Simulation summary

Compound & System & Method & Remark & Result \\
\hline
vacancy-compensated Sr-doped Pca2₁ HfO₂, Sr on 6.25% of cation sites and vacancies on 3.12% of O sites & Hf₃₀Sr₂O₆₂ SQS (one configuration), (001) film, in-plane strain +2% biaxial, single domain, long axis labelled 1, polarization axis labelled 3 with its sense taken from the fluorite parent & r2SCAN+rVV10 & not checked against measurements & piezoelectric modulus d33,f of a laterally clamped film along the surface normal -6.04 pm/V \\
wurtzite GaN with Sc on 58.3% of the cation sites & stress-free, one quasi-random Sc28Ga20N48 cell, single domain & DFT (LDA) & the same calculation in r2SCAN+rVV10 missed its lab check & d33,f piezo coefficient of a clamped thin film (c-axis direction) 37.48 pm/V \\
polar orthorhombic ZrO₂ (space group Pca2₁) & (111) film, +3% biaxial strain, single domain, axis 1 = long axis, axis 3 ∥ P (fluorite reference) & DFT-r2SCAN & not checked against measurements & piezoelectric modulus d33,f of a laterally clamped film along the surface normal 1.52 pm/V \\
w-ZnO:Ca with Ca at 8.33% of cation sites & (0001) monodomain film, in-plane biaxial strain -2%, a single quasi-random Zn₄₄Ca₄O₄₈ configuration & DFT (LDA) & the same calculation in r2SCAN+rVV10 missed its lab check & piezoelectric modulus d33,f of a laterally clamped film along the surface normal 4.63 pm/V \\
vacancy-compensated Gd-doped Pca2₁ HfO₂, Gd on 6.25% of cation sites and vacancies on 1.56% of O sites & Hf₃₀Gd₂O₆₃ SQS (one configuration), (001) film, in-plane strain -3% biaxial, single domain, long axis labelled 1, polarization axis labelled 3 with its sense taken from the fluorite parent & r2SCAN+rVV10 & not checked against measurements; functionals disagree widely & piezoelectric modulus d33,f of a laterally clamped film along the surface normal -1.72 pm/V \\
Ti-substituted Pca2₁ Hf₀.₅Zr₀.₅O₂, 6.25% of cation sites & Hf₁₅Zr₁₅Ti₂O₆₄ SQS (one configuration), (001) film, in-plane strain -3% biaxial, single domain, long axis labelled 1, polarization axis labelled 3 with its sense taken from the fluorite parent & r2SCAN+rVV10 & not checked against measurements; functionals disagree widely & piezoelectric modulus d33,f of a laterally clamped film along the surface normal -0.99 pm/V \\
w-Al₀.₇₅Sc₀.₂₅N:La with La at 8.33% of cation sites & (0001) monodomain film, in-plane biaxial strain -2%, a single quasi-random Al₃₂Sc₁₂La₄N₄₈ configuration & DFT-PBEsol & the same calculation in r2SCAN+rVV10 missed its lab check & piezoelectric modulus d33,f of a laterally clamped film along the surface normal 8.49 pm/V \\
wurtzite GaN with Zn on 16.7% of the cation sites and Zr on 16.7% of the cation sites & (0001) film at 0% biaxial strain, one quasi-random Ga32Zn8Zr8N48 cell, single domain & r2SCAN+rVV10 & this method missed its lab check & piezoelectric modulus d33,f of a laterally clamped film along the surface normal 6.62 pm/V \\
polar orthorhombic HfO₂ (space group Pca2₁) & (001) film, -3% biaxial strain, single domain, axis 1 = long axis, axis 3 ∥ P (fluorite reference) & r2SCAN+rVV10 & not checked against measurements & piezoelectric modulus d33,f of a laterally clamped film along the surface normal -1.11 pm/V \\
w-GaN:Lu with Lu at 33.3% of cation sites & (0001) monodomain film, in-plane biaxial strain 0%, a single quasi-random Ga₃₂Lu₁₆N₄₈ configuration & DFT (LDA) & the same calculation in r2SCAN+rVV10 missed its lab check & piezoelectric modulus d33,f of a laterally clamped film along the surface normal 7.93 pm/V \\
Zn-Zr co-doped wurtzite AlN with 16.7% Zn and 16.7% Zr on the cation sites & (0001) monodomain film, in-plane biaxial strain +3%, a single quasi-random Al₃₂Zn₈Zr₈N₄₈ configuration & DFT-PBEsol & the same calculation in r2SCAN+rVV10 missed its lab check & piezoelectric modulus d33,f of a laterally clamped film along the surface normal 17.14 pm/V \\
orthorhombic (oIII, Pca2_1) ZrO₂ with 3.12% of its oxygen sites left vacant without charge compensation & Zr₃₂O₆₂ supercell, -2% biaxial strain in the (111) film plane, monodomain, long axis in direction 1 and fluorite-referenced polarization in direction 3 & DFT-r2SCAN & not checked against measurements & piezoelectric modulus d33,f of a laterally clamped film along the surface normal -3.41 pm/V \\
polar orthorhombic (Pca21) ZrO2 with Ce on 6.25% of the cation sites & (001) film at -3% biaxial strain, one quasi-random Zr30Ce2O64 cell, single domain, axis 1 the long one and 3 along the polarization as counted from fluorite & DFT (LDA) & not checked against measurements; functionals disagree widely & piezoelectric modulus d33,f of a laterally clamped film along the surface normal -2.34 pm/V \\
polar orthorhombic (Pca21) ZrO2 with Ge on 6.25% of the cation sites & (001) film at +1% biaxial strain, one quasi-random Zr30Ge2O64 cell, single domain, axis 1 the long one and 3 along the polarization as counted from fluorite & DFT-r2SCAN & not checked against measurements & piezoelectric modulus d33,f of a laterally clamped film along the surface normal -5.58 pm/V \\
polar orthorhombic (Pca21) HfO2 with La on 12.5% of the cation sites and compensating vacancies on 3.12% of the O sites, with the dopants clustered on neighbouring sites & stress-free, Hf28La4O62 cell, single domain, axis 1 the long one and 3 along the polarization as counted from fluorite & DFT-PBEsol & not checked against measurements; the polar phase is strongly distorted; functionals disagree widely & d33,f piezo coefficient of a clamped thin film (c-axis direction) -2.00 pm/V \\
vacancy-compensated Sc-doped Pca2₁ Hf₀.₅Zr₀.₅O₂, Sc on 6.25% of cation sites and vacancies on 1.56% of O sites & Hf₁₅Zr₁₅Sc₂O₆₃ SQS (one configuration), (001) film, in-plane strain -2% biaxial, single domain, long axis labelled 1, polarization axis labelled 3 with its sense taken from the fluorite parent & DFT-PBEsol & not checked against measurements; functionals disagree widely & piezoelectric modulus d33,f of a laterally clamped film along the surface normal -1.58 pm/V \\